* individual Sb atom on an uncovered NiAl(110) substrate: r²SCAN+rVV10 (remark: this method missed its lab check on barriers) hopping diffusion barrier in the easiest direction 0.545 eV, hopping diffusion barrier in the second easiest direction 0.610 eV
* isolated Co adatom on Rh(111) under 3% biaxial compressive strain: RPBE (remark: not checked against measurements) hopping diffusion barrier in the easiest direction 0.127 eV